First-principles data

## ordered Si₁.₅Sn₀.₅C (space group #36)
optB88-vdW results
N(E) within ~0.4 eV of EF: 0.219 states/eV per atom

## YTaC₂ (space group #166), substitutional B impurity at the C site, substituted fraction x = 1/14
DFT (PBE) results
N(E) within ~0.4 eV of EF: 0.212 states/eV per atom

## In2TeSe (space group P4/mmm), neutral Se-on-In antisite (next to 4 Se and 2 Te), 32-atom cell
DFT (PBEsol) results
N(E) within ~0.4 eV of EF: 0.383 states/eV per atom

## α-ditantalum carbide
DFT-LDA results
N(E) within ~0.4 eV of EF: 0.320 states/eV per atom